Simulation summary

Crystal & Symmetry & System & Functional & E$_{f}$ [eV/atom] & expt. \\
\hline
chromium vanadium oxide CrVO$_{3}$ & R3c, no. 161 & - & r2SCAN+U & -2.4 & - \\
C$_{3}$H$_{3}$S$_{2}$I & Cmcm, no. 63 & - & r2SCAN+D4 & 0.1 & - \\
LaPd$_{2}$In intermetallic & P6$_{3}$/mmc, no. 194 & - & GGA-PBE & -0.8 & - \\
MnCoB & Pmma & - & r2SCAN meta-GGA & -0.3 & - \\
Mn$_{2}$IrPt intermetallic & I4/mmm, no. 139 & - & GGA-PBE & -0.3 & - \\
lithium titanium fluoride Li$_{2}$TiF$_{6}$ & Fddd, no. 70 & - & r2SCAN meta-GGA & -3.5 & - \\
Rb2KScF6 & P21/c & - & HSE06 hybrid DFT & -3.4 & - \\
SnAs$_{2}$S$_{5}$ & C2, no. 5 & - & GGA-PBE & -0.2 & - \\
KGdPd$_{6}$ intermetallic & Fm$\bar{3}$m, no. 225 & - & r2SCAN meta-GGA & -0.3 & - \\
tin chloride SnCl$_{4}$ & P2$_{1}$/c, no. 14 & - & r2SCAN+rVV10 & -1.2 & - \\
lithium silver iodide Li$_{4}$AgI$_{5}$ & I4/m, no. 87 & - & HSEsol & -1.1 & - \\
vanadium osmium carbide V$_{2}$OsC & P6$_{3}$/mmc, no. 194 & - & r2SCAN meta-GGA & -0.5 & - \\
Ag3NiCl8 & R-3 & - & r2SCAN+U & -0.6 & - \\
elpasolite Cs$_{2}$NaNpCl$_{6}$ & - & - & r2SCAN+rVV10 & -2.4 & formation enthalpy -2217.2 kJ/mol (298.15 K) \\
VSBr3 & P2/c & - & r2SCAN+U+rVV10 & -0.7 & - \\
Zr6SiSb2 & P-62m & - & GGA-PBE & -0.7 & - \\
CdSb$_{6}$S$_{8}$I$_{4}$ & P$\bar{1}$, no. 2 & - & r2SCAN+rVV10 & -0.4 & - \\
Li11MoTc9O40 & Amm2 & - & r2SCAN meta-GGA & -1.8 & - \\
barium ytterbium magnesium phosphide BaYbMg$_{4}$P$_{4}$ & P$\bar{3}$m1, no. 164 & - & r2SCAN meta-GGA & -1.1 & - \\
Ac$_{2}$Pd$_{7}$Au$_{3}$ intermetallic & R3m, no. 160 & ISPIN = 1 & r2SCAN+rVV10 & -0.6 & - \\
RhTeCl & P2/m, no. 10 & ISPIN = 1 & r2SCAN+rVV10 & -0.4 & - \\
radium protactinium oxide Ra$_{4}$Pa$_{2}$O$_{9}$ & P6$_{3}$/m, no. 176 & ISPIN = 1 & r2SCAN meta-GGA & -3.3 & - \\
nickel manganese fluoride NiMnF$_{8}$ & Imm2, no. 44 & - & r2SCAN meta-GGA & -2.1 & - \\
iron cobalt silicide Fe$_{7}$Co$_{7}$Si$_{2}$ & P$\bar{4}$3m, no. 215 & - & r2SCAN meta-GGA & -0.2 & - \\
Ba2(BO3)(NO3) & Pmmn & - & r2SCAN meta-GGA & -2.1 & - \\
silver lead gold iodide AgPb$_{2}$AuI$_{6}$ & Pm, no. 6 & - & r2SCAN+rVV10 & -0.5 & - \\
strontium chromium rhodium oxide Sr$_{2}$CrRhO$_{6}$ & Cmc2$_{1}$, no. 36 & - & r2SCAN+U & -2.3 & - \\
TlICl$_{4}$ & C2/c, no. 15 & - & r2SCAN meta-GGA & -0.6 & - \\
PtRuSiS$_{3}$ & P2$_{1}$, no. 4 & - & r2SCAN meta-GGA & -0.6 & - \\
protactinium bismuth antimonide PaBiSb & P4/nmm, no. 129 & - & r2SCAN+rVV10 & -0.5 & - \\
β-PbO$_{2}$ & - & - & GGA-PBE & -0.8 & formation enthalpy -277 kJ/mol, or -0.957 eV/atom (tetragonal) \\
LiNiAlGe & F-43m & - & r2SCAN meta-GGA & -0.3 & - \\